Task: estimate the WC result for Sr2HfTiO6 (I4/m) (remark: doubtful).
Answer: orientationally averaged effective hole mass (harmonic average) 1.982 m_e